Simulation summary

With HSE06, we obtain for LuTa₃O₉ (P2₁/m) a theoretical smallest direct band-gap energy E_g,dir of 5.10 eV and a theoretical E_g (with SOC) of 4.92 eV.